First-principles data

La2Pt3 (Cmce) by r²SCAN → mean atomic volume 22.7 A^3/atom
LiScNiSi (F-43m) by r²SCAN → calculated E_gap 0.81 eV
B2 thallous bromide by r²SCAN+rVV10 → first-neighbor distance r(Tl–Br) 3.42 Å
KTaI3Cl3 (R3m) by r²SCAN+rVV10 → ⟨V_Bader⟩(K) 24.6 Å3, ⟨V_Bader⟩(Ta) 12.3 Å3, ⟨V_Bader⟩(I) 48.1 Å3, ⟨V_Bader⟩(Cl) 33.4 Å3
GdMn12 (Imm2) by r²SCAN → avg. Bader charge (Gd) 1.48 e, avg. Bader charge (Mn) -0.12 e
C12H8Br2FeN4 (Pnnm) by r²SCAN+rVV10 → hull distance 290 meV/atom, energy of cohesion 5.11 eV per atom, theoretical density 2.06 g/cm³
La4AgGa2 (R-3m) by r²SCAN → mean atomic volume 29.9 A^3/atom
TlCu2RuCl8 (P-1) by r²SCAN+rVV10 → calculated E_gap 0.08 eV